First-principles data

Q: What does r2SCAN+rVV10 give for a single W adatom on a pseudomorphic Cu bilayer on W(110) (remark: the adatom is metastable, as it's lower once it enters or rearranges the surface; the adatom is partly embedded, or the surface buckles under it; functionals disagree on its spin; the added element's arrangement is assumed)?
A: The distance to the nearest Cu atom (at its lowest site) is 2.44 Å, the height above the clean surface's outermost atom (at its lowest site) is 0.17 Å, the Bader charge (at its lowest site) is 0.44 e and the magnitude of its Hirshfeld spin moment (at its lowest site) is 1.39 μB.